DFT results

SiCH3 [P-3, No. 147], wavelength: 355, thickness: 2000, diameter: 50, bias: 3, gap: HSE06, bands: semilocal by a photodiode's simulation (drift-diffusion, with HSE06's gap and AMSET on r2SCAN's bands) → QE at 355 nm 100 %